Simulation summary

HSE06-D3(BJ)//r2SCAN+rVV10 run on α-quartz SiO2(0001) with 9.7 OH per nm², all in geminal Si(OH)2 pairs, etch step (*O)2SiF2 + HF(g) + HF(g) → (*O)SiF3 + *OH + HF(g) (HF breaking the Si-O back bond, with a second HF as the proton's relay), simulation cell with a 1.44 nm² cross-section parallel to the surface (remark: r2SCAN+rVV10 missed its lab check on barriers; a higher saddle may lie on the way; the saddle covers only a later part of the step) finished: intrinsic barrier from the adsorbed state = 1.54 eV, ΔE_TS (relative to the separated reactants) = 0.43 eV
rev-vdW-DF2//r2SCAN+rVV10 run on Si(100)(2×1) with two I atoms per dimer (one on each Si), etch step (*Si)2(*SiI)SiI + HI(g) → (*Si)(*SiI)SiI2 + *SiH (HI breaking the Si-Si back bond), computational cell spanning 1.18 nm² in the surface plane (remark: r2SCAN+rVV10 missed its lab check on barriers; a lower path may exist; includes the strain of a crowded layer) finished: ΔE‡ relative to the adsorbed reactants = 2.62 eV, ΔE_TS vs. isolated reactants = 2.38 eV, backward activation energy E_a,b = 1.24 eV, largest energy rise from any state to a later one on the reaction profile (overall barrier) = 2.62 eV